First-principles data

Q: What does DFT-r2SCAN give for the (1 0 2) PrHg6 surface (P4/mmm, no. 123)?
A: The surface energy per unit area is 0.57 J m⁻².

Q: What does r2SCAN+rVV10 give for a (11-22) slab of Rb2S2 (rubidium disulfide) (P-62m, no. 189) (remark: may be polar)?
A: The surface energy per unit area is 0.39 J m⁻².